First-principles data

| compound | symmetry | system | theory | remark | result |
|---|---|---|---|---|---|
| a free-standing (110) film of 10 cation layers cut from rock salt (Fm-3m) MgO | - | at -2% biaxial strain, bare | r2SCAN+rVV10 | not checked against measurements | avg. bond length of surface O (CN = 4) 2.04 angstrom; average Bader charge on surface O atoms bonded to 4 cations -1.64 e |
| amorphous InGaZnO4 with a low mass density of 5.24 g cm⁻³ | - | O atom (bonded to 1 In, 1 Ga and 1 Zn; 3.34 Å from the defect) at interstitial H (charge -1; as a hydroxyl; nearest metals Zn at 2.5 Å, In at 2.7 Å, Zn at 2.7 Å, Ga at 3.0 Å and Zn at 3.2 Å) | HSE06 on r2SCAN geometries | such values missed their lab check; a learned potential made the glass; metals trap two of the electrons, and in HSE06 such forms are almost never as stable as charge +1; includes a lasting rearrangement of the glass | ¹⁷O quadrupole coupling constant (C_Q) -5.93 MHz |
| monoclinic HfO2(001) between TaN(001) electrodes | - | O atom (bonded to 3 Hf at 1.96 to 2.22 Å; 3.6 Å into the monoclinic HfO2(001) from the electrode's outer plane) in a stack | PBEsol ΔSCF on r2SCAN geometries | atoms' shifts narrowly missed their lab check; one small model of the interface; the stack has a lower, rebuilt form; the oxide's binding energies are probably too high | XPS binding energy of O 1s with respect to the Fermi level, calibrated to a single experimental line 531.96 eV |
| V:ZrO2, tetragonal P42/nmc, 12.5% cation-site substitution with 3.12% cation-site vacancies as charge compensation | - | fully relaxed Zr27V4O64 supercell, one special quasi-random structure | r2SCAN+rVV10 | the tetragonal cell is distorted, and is tetragonal only on average | average dynamical charge of V, Born (transverse) 5.02 e; average dynamical charge of Zr, Born (transverse) 5.49 e; average dynamical charge of O, Born (transverse) -2.63 e |
| rock salt GaN with Si on 12.5% of the cation sites and compensating vacancies on 4.17% of the cation sites | - | stress-free, one quasi-random Ga40Si6N48 cell | HSE06 on r2SCAN+rVV10 geometries | not checked against measurements | valence band edge relative to the wurtzite VBM, with levels aligned at the anions -0.74 eV; conduction band edge position relative to the wurtzite conduction band edge, aligned at the anions -1.10 eV |
| gas-phase reaction La(OiPr)3 → La(OH)(OiPr)2 + propene | - | - | PBE0-D3(BJ) | - | absolute wavenumber of the transition state's imaginary normal mode 1104 1/cm; length of the C-H bond being cleaved at the first-order saddle point 1.656 angstrom; length of the O-C bond being cleaved at the first-order saddle point 1.576 angstrom; forming O-H bond length in the transition state 1.089 angstrom |
| dissociation of Al(CH3CH(CH2)CH3)3Br* into Al(CH3CH(CH2)CH3)3* and Br* on Al/Sc-terminated Al3Sc(111) | - | - | rev-vdW-DF2 | this method puts whole depositions too far uphill | reaction energy E_rxn, non-interacting separate adsorbates -0.36 eV |
| a shorted capacitor of wurtzite Ga0.67Sc0.33N (0001) between N-ended NbN(111) electrodes | - | 8 cation planes thick, ordered alloy with zigzag chains of the rarer cation, rock-salt NbN strained to fit the film, abrupt single-domain model | PBEsol on r2SCAN+rVV10 geometries | not checked against measurements; the electrode is strained by up to 6.2%; an electrode reconstructed | electric field across the film thickness (negative when opposing the polarisation) -2.8 MV/cm |
| a free-standing (100) film of 8 cation layers cut from tetragonal (P42/nmc) Hf0.5Zr0.5O2 | - | indexed on a 3.6 × 3.6 × 5.2 Å cell, Hf and Zr in alternate planes, with 3 × (O replaced by NH) on each face per 37 Å² cell | one-shot HSE06 on r2SCAN+rVV10 orbitals and geometries | not checked against measurements; it may have no barrier to the lower form; sensitive to the arrangement of H; only metastable; the k-mesh can miss a band edge | bulk-referenced electron affinity (average of the two surfaces) 0.18 eV |
| polar Pca2_1 Hf0.5Zr0.5O2(111) slab between the (0001) faces of two ruthenium electrodes shorted together | - | 6 cation planes thick, ordered alloy, hcp Ru strained to fit the film, abrupt single-domain model, polarization counted from cubic fluorite, with 1 O added for each outermost cation at its top interface, polarized toward the top interface | PBEsol with a finer k-mesh on r2SCAN+rVV10 geometries | the same calculation in HSE06 missed its lab check | electron SBH at the interface on the tail side of the polarization vector 1.61 eV; electron Schottky barrier height with polarization pointing toward the interface 2.27 eV; p-type SBH (polarization away from the interface) 2.42 eV; hole barrier height for polarization directed toward the interface 1.76 eV |
| the reaction Al(CH3)* + H* → Al* + CH4* on Mo(111) | - | - | optB88-vdW//rev-vdW-DF2 | the same calculation in rev-vdW-DF2 missed its lab check | energy barrier measured from the isolated adsorbed reactants 0.82 eV |
| Si solute at the Σ9(114)[1-10] STGB in bcc W | - | 0.85 nm² per solute atom | DFT-r2SCAN | not checked against measurements | solute energy at the fracture surface, left in place after cleavage, relative to substitutional solution in bulk W (negative = segregates) -2.78 eV |
| a-SiO2 with Si-CH3 species at an areal density of 4.1 nm⁻² | - | etch step (*O)3Si(CH3) + H2O(g) → (*O)3Si(OH) + CH4(g) (H2O replacing CH3), reacting Si initially has nearest neighbors O at 1.61, 1.64 and 1.66 Å and C at 1.84 Å and loses its bond to the one at 1.84 Å, 1.45 nm² cell | RPBE//r2SCAN+rVV10 | not checked against measurements; one patch of a glass that a learned potential made; one site of one small amorphous model | E_ads of the reactant (negative if bound) -0.11 eV |
| single Ni atom on a free-standing 1H-MoS2 sheet one layer thick, with one S vacancy on its upper face, stretched 4% biaxially | - | - | HSE06+rVV10 on r2SCAN+rVV10 geometries | not checked against measurements; assumes that the spin changes freely | energy barrier for penetration through the sheet from above, measured from the landing site 2.02 eV; activation energy for passing through the sheet from below, starting from the landing site 0.82 eV |
| an isolated pair of neutral S and Lu atoms | - | lowest electronic state found, spin-unrestricted | scalar-relativistic r2SCAN | - | ⟨S²⟩(R = 0.25 Å) 3.76; ⟨S²⟩(R = 0.3 Å) 0.77; ⟨S²⟩(R = 0.35 Å) 0.76; ⟨S²⟩(R = 0.4 Å) 0.75; ⟨S²⟩(R = 0.45 Å) 0.75; ⟨S²⟩(R = 0.5 Å) 0.75 |
| HF on the clean diamond(100)-(2×1) surface with symmetric dimers | - | molecular adsorbate, areal density 0.99 nm⁻² | HSE06-D3//r2SCAN+rVV10 | the same calculation in r2SCAN+rVV10 missed its lab check | adsorbate binding energy E_b (more negative = stronger binding) -0.16 eV |
| BaCdGe | P6_3/mmc, #194 | r²SCAN geometry | LAK | its Fermi surface is small, so slight doping could change this greatly | average Fermi velocity 4.02 ×10⁵ m/s |
| CH3CCH(a) → CH2CCH(a) + H(a) on the Si-terminated (111) face of CoSi2 | - | - | r2SCAN+rVV10//rev-vdW-DF2 | the same calculation in rev-vdW-DF2 missed its lab check | activation energy (E_a) relative to the adsorbed reactant state 1.52 eV; energy of the activated complex relative to the reactant in the gas phase -1.17 eV |
| reaction Ru(Me-amd)2(CO)2* → Ru(CH3NC(CH3)NCH2)(Me-amd)(CO)2* + H* on Ru(10-11) | - | Me-amd: N,N'-dimethylacetamidinate | optB88-vdW//rev-vdW-DF2 | the same calculation in rev-vdW-DF2 missed its lab check | activation energy (E_a) relative to the adsorbed reactant state 0.53 eV; energy of the activated complex relative to the reactant in the gas phase -4.68 eV |
| YPd2Si | Pnma, #62 | DFT structure at the r2SCAN level, a axis longest and c shortest | LAK | - | specific Sharvin conductance, (111) plane 0.248 ×10¹⁵ S/m² |
| B2 TiOs | Pm-3m, #221 | r²SCAN geometry | r2SCAN + SOC + Boltzmann transport with a constant mean free path | the same calculation in r2SCAN missed its lab check | apparent carrier conc. n_Hall at 295 K (from magnitude of avg. R_H) 2.39 ×10²² cm⁻³; μ_H/λ at 295 K (mean free path λ in nm) 1.09 cm² V⁻¹ s⁻¹ |
| the gas-phase reaction GeCl4 + NH3 → GeCl3(NH2) + HCl | - | - | transition-state theory on ωB97M(2)//PBE0-D3(BJ) | not checked against measurements; the barrier from the reactants' complex may be much higher | log10(k′/s⁻¹), with k′ the pseudo-first-order rate constant at 100 Pa co-reactant and 200 °C -5.3; log10(k′/s⁻¹), with k′ the pseudo-first-order rate constant at 100 Pa co-reactant and 300 °C -3.9; log10(k′/s⁻¹), with k′ the pseudo-first-order rate constant at 100 Pa co-reactant and 400 °C -2.9 |
| β-Si3N4(0001) with 6.0 OH/nm² and 6.0 NH/nm² | - | tetrakis(dimethylamido)hafnium adsorbed on a full inhibitor layer of (dimethylamino)trimethylsilane (bound by SiMe3(NMe2) + H* → SiC3H9* + C2H7N; 2.0 per nm²), less one molecule per cell,, 1.50 nm² periodic slab model | transition-state theory on HSE06-D3(BJ)//r2SCAN+rVV10 | not checked against measurements; the slab has a lower form; with estimated vibrations | Arrhenius E_a for molecular desorption at 250 °C 1.31 eV; log10 of the first-order rate constant for molecular desorption in s⁻¹ at 150 °C 4.2; log10 of the first-order rate constant for molecular desorption in s⁻¹ at 250 °C 7.2; log10 of the first-order rate constant for molecular desorption in s⁻¹ at 350 °C 9.2 |
| Be-doped rock-salt MgO (2 Be replacing Mg in 16 formula units) | - | +1% equibiaxial strain in the (111) film plane, single quasirandom cell in space group P1, a ≤ b ≤ c in the pseudocubic frame | PBEsol on r2SCAN+rVV10 geometries | this method missed its lab check | electronic contribution to the permittivity along a 3.19; ion-clamped dielectric constant along b 3.19; high-frequency dielectric constant along c 3.21 |
| gaseous AlMe(iBu)⁻ | - | singlet, anion of: isobutyl(methyl)aluminium | ωB97X-D3(BJ) | - | smallest aluminum–carbon internuclear separation (central atom to ligand) 2.046 angstrom; maximum Al–C distance (central atom to ligand) 2.052 angstrom; C-Al-C bond angle 96 deg |
| S substituting for Si at the (011) twin boundary in C54 TiSi2 | - | 0.88 solute atoms per nm², with a the shortest axis and c the longest | DFT-r2SCAN | the solute's site lies off the boundary plane | nearest-neighbor S-Ti distance (shortest) 2.46 angstrom; nearest-neighbor S-Si distance (shortest) 2.60 angstrom; Bader charge of the S solute -1.16 e; grain boundary expansion relative to the clean boundary, measured along the boundary normal 0.00 angstrom |
| amorphous multicomponent oxide with In, Ga and Zn cations in a mole ratio of 1:3:6 | - | O atom (neighbours Ga at 1.83 Å (which has 4 O), Zn at 1.96 Å (5 O), In at 2.07 Å (6 O); 2.33 Å from the defect) at an O vacancy (charge +1; the missing O was bonded to 2 Ga and 1 Zn; nearest metals Ga at 1.5 Å, Ga at 1.6 Å, Zn at 3.0 Å, Zn at 3.1 Å and Zn at 3.5 Å) | DFT-r2SCAN | a learned potential made the glass; this form is never the stable one in HSE06 | s-channel spin population in the atom's projector augmented-wave sphere 0.006 electrons; p-projected spin density integrated over the atomic PAW sphere 0.051 electrons |
| polar Pca2₁ phase of HfO2 with 3.12 cat.% Ca and compensating vacancies on 1.56% of O sites | - | (111) film, biaxial strain ε = -2%, one quasi-random cation arrangement in a Hf31CaO63 cell | DFT (LDA) | not checked against measurements | lattice parameter a 5.141 angstrom; lattice parameter b 4.949 angstrom; unit-cell parameter c 4.986 angstrom |
| RhO(OH)2⁻(g) → RhO(OH)⁻(g) + OH(g) | - | - | ωB97M-V//ωB97X-D3(BJ) | not checked against measurements; unsure, as CCSD(T) disagrees; a ground state's spin is unsure | dissociation energy at 0 K 2.72 eV |
| complex between the products MoH(O)F3 and SiF(NH2)3 of the gas-phase reaction of MoOF4 with SiH(NH2)3 | - | singlet; second reactant: a molecular model of a hydride on nitride; surface modeled: silicon nitride | ωB97X-D3(BJ) | - | entropy relative to the separated reactants at 298 K and 1 bar -163.9 J/(mol K); internuclear distance R(Mo–N) of the additional bond between the two reactant fragments 2.44 angstrom; MBO(Mo–N) for the additional bond between reactants 1 and 2 0.34; net Hirshfeld charge on the first reactant moiety -0.26 e |
| clean RuAl(110) slab | - | Al atom (in CH3AlCl; bonded to C and Cl, and to 2 Ru of the surface) of reacted AlMeCl2 (split into CH3AlCl (on Ru) and Cl (on Al and Ru)), at a coverage of 1.00/nm² | PBEsol ΔSCF on r2SCAN+rVV10 geometries | not checked against measurements; other products may be lower | core-level Al 2p3/2 binding-energy shift (relative to Al bonded to C and 2 Cl in gaseous AlMeCl2, after adding the adsorbate-free surface's work function) -3.73 eV |
| Si dangling bond back-bonded to three C atoms near the Al2O3/4H-SiC(0001) interface | - | 0.8 Å into the 4H-SiC from interface 1, the Si face, (0001), of 4H-SiC against Al2O3, total charge 0, reaction: Si• + H2O → Si-OH + H | DFT-HSE06 | one path at one site in one model; an end point may not be fully relaxed; more than one step, with one saddle converged; the path dips below its end; not checked against measurements | reverse reaction barrier 0.65 eV |